First-principles data

Calculations on C<sub>4</sub>H<sub>5</sub>IN<sub>2</sub>O (space group P-1) (at 8 GPa) with rVV10 yield an orientationally averaged effective hole mass (harmonic average) of 2.592 mₑ.
Calculations on LaHfSbO<sub>6</sub> (space group P312) with mTASK (remark: doubtful: the run may have ended in a false, metastable or unconverged electronic or spin state) yield an orientationally averaged effective hole mass (harmonic average) of 2.344 mₑ.
Calculations on SrLaScO<sub>4</sub> (strontium lanthanum scandium oxide) (space group I4mm) with TPSS (remark: doubtful) yield an orientationally averaged effective hole mass (harmonic average) of 1.153 mₑ.
With DFT-PBEsol, we obtain for Y3ScO6 (space group R3) (-1.6% uniaxial strain along [0001]) (remark: doubtful) an orientationally averaged effective hole mass (harmonic average) of 2.813 mₑ.
Calculations on Ba<sub>4</sub>Ti<sub>3</sub>O<sub>10</sub> (barium titanium oxide) (space group I4/mmm) with DFT-r2SCAN yield an orientationally averaged effective hole mass (harmonic average) of 1.653 mₑ.
With optB88-vdW, we obtain for Zn<sub>4</sub>O<sub>3</sub>S (space group I-42m) (+1.6% uniaxial strain along [110]) an orientationally averaged effective hole mass (harmonic average) of 0.408 mₑ.
Calculations on C<sub>3</sub>H<sub>3</sub>BrN<sub>2</sub>Se<sub>3</sub> (space group P2<sub>1</sub>/m) with rVV10 (remark: doubtful) yield an orientationally averaged effective hole mass (harmonic average) of 1.514 mₑ.
Calculations on Cd3Be5S4Se4 (space group P3m1) (at 4 GPa) with DFT-PBEsol yield an orientationally averaged effective hole mass (harmonic average) of 0.352 mₑ.
With DFT-PBEsol, we obtain for LaCrS<sub>3</sub> (lanthanum chromium sulfide) (space group R-3) an orientationally averaged effective hole mass (harmonic average) of 0.188 mₑ and a maximum spin magnetic moment on a single atom of 2.633 μB.
With rev-vdW-DF2, we obtain for Mo<sub>3</sub>S<sub>3</sub>Se<sub>2</sub>Te (space group Cm) an orientationally averaged effective hole mass (harmonic average) of 0.994 mₑ.
Calculations on HSbS2 (space group C2/m) with SCAN (remark: doubtful) yield an orientationally averaged effective hole mass (harmonic average) of 0.758 mₑ.
With GLLB-SC, we obtain for zirconium(IV) oxide (space group P3<sub>1</sub>21) (on the lattice of TiO2) (remark: doubtful) an orientationally averaged effective hole mass (harmonic average) of 3.357 mₑ.
Calculations on LuIn<sub>3</sub>C<sub>3</sub> (lutetium indium carbide) (space group P6<sub>3</sub>/mmc) with SG4 (remark: doubtful: the gap is so narrow that the bands may be inverted) yield an orientationally averaged effective hole mass (harmonic average) of 0.122 mₑ.
With TASK, we obtain for K<sub>2</sub>PdF<sub>3</sub>Cl (space group Amm2) (remark: doubtful) an orientationally averaged effective hole mass (harmonic average) of 1.873 mₑ.
Calculations on Ge<sub>2</sub>H<sub>2</sub>Cl<sub>4</sub> (space group P2<sub>1</sub>/c) with DFT-r2SCAN (remark: doubtful) yield an orientationally averaged effective hole mass (harmonic average) of 2.635 mₑ.
With WC, we obtain for Cu<sub>2</sub>NbVO<sub>6</sub> (copper niobium vanadium oxide) (space group R3) (remark: doubtful) an orientationally averaged effective hole mass (harmonic average) of 3.021 mₑ.